Simulation summary

| formula | symmetry | functional | remark | result |
|---|---|---|---|---|
| HfGeS | P4/nmm, No. 129 | r2SCAN meta-GGA | metallic, and in good metals electrons carry most of the heat | electronic thermal conductivity κe at 300 K estimated using the Wiedemann-Franz law 34 W/(m·K); ratio of bulk modulus to shear modulus 1.49; longitudinal sound velocity 5.29 km/s; shear sound velocity 3.15 km/s; Debye sound velocity vD 3.49 km/s; Debye temperature (ΘD) 401 K; theoretical minimum κL 0.96 W/(m·K) |
| gold tin antimonide (Au2SnSb) | P4/mmm, No. 123 | r2SCAN meta-GGA | metallic, and in good metals electrons carry most of the heat | electronic thermal conductivity κe at 300 K estimated using the Wiedemann-Franz law 65 W/(m·K); ratio of bulk modulus to shear modulus 4.53; longitudinal sound velocity 3.13 km/s; shear sound velocity 1.29 km/s; Debye sound velocity vD 1.46 km/s; Debye temperature (ΘD) 153 K; theoretical minimum κL 0.39 W/(m·K) |
| TaNbWMo intermetallic | F-43m, No. 216 | r2SCAN meta-GGA | metallic, and in good metals electrons carry most of the heat | electronic thermal conductivity κe at 300 K estimated using the Wiedemann-Franz law 150 W/(m·K); ratio of bulk modulus to shear modulus 3.13; longitudinal sound velocity 5.00 km/s; shear sound velocity 2.37 km/s; Debye sound velocity vD 2.66 km/s; Debye temperature (ΘD) 310 K; theoretical minimum κL 0.83 W/(m·K) |
| Sr3In | P4/mmm | r2SCAN meta-GGA | metallic, and in good metals electrons carry most of the heat | electronic thermal conductivity κe at 300 K estimated using the Wiedemann-Franz law 23 W/(m·K); ratio of bulk modulus to shear modulus 1.52; longitudinal sound velocity 3.10 km/s; shear sound velocity 1.84 km/s; Debye sound velocity vD 2.03 km/s; Debye temperature (ΘD) 171 K; theoretical minimum κL 0.30 W/(m·K) |
| MnNi3 | I4/mmm | r2SCAN meta-GGA | metallic, and in good metals electrons carry most of the heat | electronic thermal conductivity at 300 K from the Wiedemann–Franz law (PBEsol) 73 W/(m·K); ratio of bulk modulus to shear modulus 1.96; longitudinal sound velocity 6.10 km/s; shear sound velocity 3.36 km/s; Debye sound velocity vD 3.74 km/s; Debye temperature (ΘD) 498 K; theoretical minimum κL 1.4 W/(m·K) |
| nickel rhodium phosphide (NiRhP) | P4/nmm, No. 129 | r2SCAN meta-GGA | metallic, and in good metals electrons carry most of the heat | electronic thermal conductivity κe at 300 K estimated using the Wiedemann-Franz law 38 W/(m·K); ratio of bulk modulus to shear modulus 2.67; longitudinal sound velocity 6.30 km/s; shear sound velocity 3.15 km/s; Debye sound velocity vD 3.53 km/s; Debye temperature (ΘD) 461 K; theoretical minimum κL 1.3 W/(m·K) |
| B19 VPt | Pmma | r2SCAN meta-GGA | metallic, and in good metals electrons carry most of the heat | electronic thermal conductivity κe at 300 K estimated using the Wiedemann-Franz law 27 W/(m·K); ratio of bulk modulus to shear modulus 1.86; longitudinal sound velocity 5.18 km/s; shear sound velocity 2.90 km/s; Debye sound velocity vD 3.23 km/s; Debye temperature (ΘD) 396 K; theoretical minimum κL 1.0 W/(m·K) |
| Sm2Pd2Pb intermetallic | P4/mbm, No. 127 | r2SCAN meta-GGA | metallic, and in good metals electrons carry most of the heat | electronic thermal conductivity κe at 300 K estimated using the Wiedemann-Franz law 22 W/(m·K); ratio of bulk modulus to shear modulus 2.85; longitudinal sound velocity 3.52 km/s; shear sound velocity 1.72 km/s; Debye sound velocity vD 1.93 km/s; Debye temperature (ΘD) 202 K; theoretical minimum κL 0.47 W/(m·K) |
| rhombohedral Ni3S2 | - | r2SCAN meta-GGA | metallic, and in good metals electrons carry most of the heat | electronic thermal conductivity κe at 300 K estimated using the Wiedemann-Franz law 40 W/(m·K); ratio of bulk modulus to shear modulus 2.23; longitudinal sound velocity 6.04 km/s; shear sound velocity 3.20 km/s; Debye sound velocity vD 3.58 km/s; Debye temperature (ΘD) 451 K; theoretical minimum κL 1.2 W/(m·K) |
| Ag6InSn intermetallic | P-6m2, No. 187 | r2SCAN meta-GGA | metallic, and in good metals electrons carry most of the heat | electronic thermal conductivity κe at 300 K estimated using the Wiedemann-Franz law 83 W/(m·K); ratio of bulk modulus to shear modulus 3.26; longitudinal sound velocity 3.59 km/s; shear sound velocity 1.68 km/s; Debye sound velocity vD 1.89 km/s; Debye temperature (ΘD) 212 K; theoretical minimum κL 0.55 W/(m·K) |
| BaMg2Zn2 | C2/m | r2SCAN meta-GGA | metallic, and in good metals electrons carry most of the heat | electronic thermal conductivity at 300 K from the Wiedemann–Franz law (PBEsol) 20 W/(m·K); ratio of bulk modulus to shear modulus 1.93; longitudinal sound velocity 3.52 km/s; shear sound velocity 1.95 km/s; Debye sound velocity vD 2.17 km/s; Debye temperature (ΘD) 215 K; theoretical minimum κL 0.46 W/(m·K) |
| C15 ThMg2 | - | r2SCAN meta-GGA | metallic, and in good metals electrons carry most of the heat | electronic thermal conductivity κe at 300 K estimated using the Wiedemann-Franz law 13 W/(m·K); ratio of bulk modulus to shear modulus 2.48; longitudinal sound velocity 3.64 km/s; shear sound velocity 1.86 km/s; Debye sound velocity vD 2.09 km/s; Debye temperature (ΘD) 209 K; theoretical minimum κL 0.47 W/(m·K) |
| Ir5CuAl4 | P4/mmm | r2SCAN meta-GGA | metallic, and in good metals electrons carry most of the heat | electronic thermal conductivity κe at 300 K estimated using the Wiedemann-Franz law 110 W/(m·K); ratio of bulk modulus to shear modulus 1.89; longitudinal sound velocity 5.50 km/s; shear sound velocity 3.06 km/s; Debye sound velocity vD 3.41 km/s; Debye temperature (ΘD) 428 K; theoretical minimum κL 1.2 W/(m·K) |
| strontium magnesium zinc silicide (SrMgZnSi2) | I-4m2, No. 119 | r2SCAN meta-GGA | metallic, and in good metals electrons carry most of the heat | electronic thermal conductivity κe at 300 K estimated using the Wiedemann-Franz law 17 W/(m·K); ratio of bulk modulus to shear modulus 1.37; longitudinal sound velocity 5.72 km/s; shear sound velocity 3.48 km/s; Debye sound velocity vD 3.84 km/s; Debye temperature (ΘD) 417 K; theoretical minimum κL 0.94 W/(m·K) |
| NbIr intermetallic | P21/m, No. 11 | r2SCAN meta-GGA | metallic, and in good metals electrons carry most of the heat | electronic thermal conductivity at 300 K from the Wiedemann–Franz law (PBEsol) 32 W/(m·K); ratio of bulk modulus to shear modulus 2.78; longitudinal sound velocity 5.07 km/s; shear sound velocity 2.50 km/s; Debye sound velocity vD 2.81 km/s; Debye temperature (ΘD) 331 K; theoretical minimum κL 0.88 W/(m·K) |
| FePd6Cu intermetallic | P4/mmm, No. 123 | r2SCAN meta-GGA | metallic, and in good metals electrons carry most of the heat | electronic thermal conductivity at 300 K from the Wiedemann–Franz law (PBEsol) 120 W/(m·K); ratio of bulk modulus to shear modulus 3.11; longitudinal sound velocity 4.84 km/s; shear sound velocity 2.29 km/s; Debye sound velocity vD 2.58 km/s; Debye temperature (ΘD) 317 K; theoretical minimum κL 0.89 W/(m·K) |
| C14 TiZn2 | - | r2SCAN meta-GGA | metallic, and in good metals electrons carry most of the heat | electronic thermal conductivity at 300 K from the Wiedemann–Franz law (PBEsol) 16 W/(m·K); ratio of bulk modulus to shear modulus 1.51; longitudinal sound velocity 5.76 km/s; shear sound velocity 3.42 km/s; Debye sound velocity vD 3.78 km/s; Debye temperature (ΘD) 459 K; theoretical minimum κL 1.2 W/(m·K) |
| strontium iridium indium silicide (Sr2Ir2InSi) | P4mm, No. 99 | r2SCAN meta-GGA | metallic, and in good metals electrons carry most of the heat | electronic thermal conductivity κe at 300 K estimated using the Wiedemann-Franz law 18 W/(m·K); ratio of bulk modulus to shear modulus 1.39; longitudinal sound velocity 3.59 km/s; shear sound velocity 2.18 km/s; Debye sound velocity vD 2.41 km/s; Debye temperature (ΘD) 247 K; theoretical minimum κL 0.53 W/(m·K) |
| palladium tin phosphide (Pd5SnP) | P4/mmm, No. 123 | r2SCAN meta-GGA | metallic, and in good metals electrons carry most of the heat | electronic thermal conductivity κe at 300 K estimated using the Wiedemann-Franz law 36 W/(m·K); ratio of bulk modulus to shear modulus 3.89; longitudinal sound velocity 4.71 km/s; shear sound velocity 2.06 km/s; Debye sound velocity vD 2.33 km/s; Debye temperature (ΘD) 277 K; theoretical minimum κL 0.79 W/(m·K) |
| copper zinc phosphide (Cu5ZnP) | P4/mmm, No. 123 | r2SCAN meta-GGA | metallic, and in good metals electrons carry most of the heat | electronic thermal conductivity κe at 300 K estimated using the Wiedemann-Franz law 72 W/(m·K); ratio of bulk modulus to shear modulus 2.87; longitudinal sound velocity 5.10 km/s; shear sound velocity 2.49 km/s; Debye sound velocity vD 2.79 km/s; Debye temperature (ΘD) 358 K; theoretical minimum κL 1.0 W/(m·K) |
| zirconium titanium germanide (ZrTiGe) | P-62m, No. 189 | r2SCAN meta-GGA | metallic, and in good metals electrons carry most of the heat | electronic thermal conductivity κe at 300 K estimated using the Wiedemann-Franz law 19 W/(m·K); ratio of bulk modulus to shear modulus 1.64; longitudinal sound velocity 6.23 km/s; shear sound velocity 3.61 km/s; Debye sound velocity vD 4.01 km/s; Debye temperature (ΘD) 454 K; theoretical minimum κL 1.1 W/(m·K) |
| MoAl | P4/nmm | r2SCAN meta-GGA | metallic, and in good metals electrons carry most of the heat | electronic thermal conductivity κe at 300 K estimated using the Wiedemann-Franz law 50 W/(m·K); ratio of bulk modulus to shear modulus 1.61; longitudinal sound velocity 6.98 km/s; shear sound velocity 4.07 km/s; Debye sound velocity vD 4.52 km/s; Debye temperature (ΘD) 542 K; theoretical minimum κL 1.4 W/(m·K) |
| MgCoAl4 intermetallic | Pmma, No. 51 | r2SCAN meta-GGA | metallic, and in good metals electrons carry most of the heat | electronic thermal conductivity at 300 K from the Wiedemann–Franz law (PBEsol) 48 W/(m·K); ratio of bulk modulus to shear modulus 1.58; longitudinal sound velocity 7.24 km/s; shear sound velocity 4.24 km/s; Debye sound velocity vD 4.70 km/s; Debye temperature (ΘD) 555 K; theoretical minimum κL 1.4 W/(m·K) |
| Mg4RhAg intermetallic | P4/mmm, No. 123 | r2SCAN meta-GGA | metallic, and in good metals electrons carry most of the heat | electronic thermal conductivity κe at 300 K estimated using the Wiedemann-Franz law 120 W/(m·K); ratio of bulk modulus to shear modulus 1.57; longitudinal sound velocity 5.11 km/s; shear sound velocity 3.00 km/s; Debye sound velocity vD 3.33 km/s; Debye temperature (ΘD) 378 K; theoretical minimum κL 0.90 W/(m·K) |